Simulation summary

SevenNet-0+D3(BJ) (machine-learned potential) gives ordered ScIn0.5Ga0.5O3 in Cm, No. 8 a cell volume per atom of 12 Å3/atom.